Calculated properties

Compound; Space group; System; Functional; DOS within ~0.4 eV of EF [states/eV per atom]
AgHfZr; P4/nmm; neutral oxygen interstitial, 24-atom cell; MS1; 0.773
Ag₂BaGaSn; P4/nmm; -; hybrid DFT (HSE06); 0.376